Simulation summary

DFT-PBEsol predicts that the (100) surface of Cr2AlB2 (space group Cmmm) (8.7 Å film) has a magnetic moment of 0.26 μB per atom.
DFT (r2SCAN) predicts that the (110) surface of MnPd4 (space group I4/m) (4.3 Å film) (remark: not the ground state) has a magnetic moment of 1.05 μB per atom.